Simulation summary

PBE predicts that the (111) face of fluorite-type nickel disilicide (15.6 Å film) (remark: doubtful: it includes the strain energy of another functional's geometry) has an E_surf of 1.0 J m⁻².